r²SCAN+rVV10 run on Ti substituting for Ni at the coincidence interface of NiAl(110) with two sheets of graphene, one solute atom per 1.04 nm², matched at 9:20 surface cells, rotated by 30°, graphene strained by 0.8% and -1.2% (remark: not checked against measurements; an idealized interface, with no sites tried inside the graphene) finished: E_seg^FS, substitutional solute from bulk NiAl to the NiAl fracture surface (negative = bound) = -1.02 eV